{"compound": "(010)-oriented monoclinic CoCu₂Al surface", "space_group": "C2/m, no. 12", "system": "film 6.7 angstroms in thickness", "method": "PBEsol", "surface energy σ [J/m²]": 2.2}
{"compound": "(112̄0)-oriented hexagonal Au₃Zn surface", "space_group": "P6̄m2, no. 187", "system": "film 7.3 angstroms in thickness", "method": "r2SCAN", "surface energy σ [J/m²]": 1.0}
{"compound": "(010)-oriented orthorhombic La₂NiSb surface", "space_group": "Pnma, no. 62", "system": "film 6.7 angstroms in thickness", "method": "SevenNet-0 (machine-learned potential)", "surface energy σ [J/m²]": 0.8}
{"compound": "(112̄0)-oriented hexagonal TiNbCAs surface", "space_group": "P6̄m2, no. 187", "system": "film 8.1 angstroms in thickness", "method": "r2SCAN", "remark": "doubtful: it includes the strain energy of another functional's geometry", "surface energy σ [J/m²]": 2.3}